InTi (Pm-3m) / DFT-PBEsol / volume 18.6 Å³ per atom